RPBE//rev-vdW-DF2 run on the reaction Ru(dmpd)2* + H* → Ru(dmpd)* + Hdmpd* on Ru(0001), Hdmpd: 2,4-dimethyl-1,3-pentadiene, dmpd: 2,4-dimethylpentadienyl (remark: the path may rise further; the barrier may be far too high, as the path may not begin at the reactant's lowest pose; only an estimate, as no saddle converged) finished: activation barrier from the separately adsorbed reactants = 0.66 eV
optB88-vdW//rev-vdW-DF2 run on the reaction MoOCl4* + H* → MoOCl3* + HCl* on Mo(321) precovered with 10.8 H per nm², 1.11 nm² cell (remark: the same calculation in rev-vdW-DF2 missed its lab check on clean surfaces' barriers; it may split as it lands; close to its periodic image, so may depend on the cell's size; the path's real top is probably higher; only an estimate, as no saddle converged; further bonds break past the saddle) finished: activation barrier from the separately adsorbed reactants = 1.00 eV
optB88-vdW//rev-vdW-DF2 run on surface step AlCl3* + NiCl2* → AlCl4* + NiCl* on the aluminum-terminated (10-11) face of Ni2Al3 (remark: the same calculation in rev-vdW-DF2 missed its lab check) finished: activation barrier from the separately adsorbed reactants = 1.11 eV
optB88-vdW//rev-vdW-DF2 run on the reaction HfF2* + H* → HfF* + HF* on Hf/N-terminated HfN(100) (remark: the same calculation in rev-vdW-DF2 missed its lab check; freeing the products takes more than this barrier; the path's real top is probably higher; only an estimate, as no saddle converged; a reactant or product has no intact minimum) finished: activation barrier from the separately adsorbed reactants = 3.22 eV
r2SCAN+rVV10//rev-vdW-DF2 run on MoI4* + Si* → MoI3* + SiI* step on Mo/Si-terminated MoSi2(110) (tetragonal phase) (remark: the same calculation in rev-vdW-DF2 missed its lab check) finished: activation barrier from the separately adsorbed reactants = 1.20 eV
RPBE//rev-vdW-DF2 run on the reaction CH2C(O)CHCO* + O* → CHC(O)CHCO* + OH* on Rh(100) finished: activation barrier from the separately adsorbed reactants = 1.31 eV